* sapphire (Al₂O₃), cobalt in an interstitial position (Coᵢ), charge +2, spin 3/2, about Ci symmetry, nucleus: Co with 6 O at 1.98 to 1.99 Å and 2 Al at 2.25 Å, part of the defect and with the most spin: DD-PBE0 on HSE06 geometries (remark: not checked against measurements; the sign means little, as η is near 1) ⁵⁹Co nuclear quadrupole coupling constant 142 MHz